First-principles data

Zn₂LiAu (No. 225), neutral Au-on-Li antisite defect (Au_Li), 32-atom supercell, elemental reference states / PBE+D3(BJ) (remark: doubtful: it includes the strain energy of another functional's geometry) / defect formation energy: 0.76 eV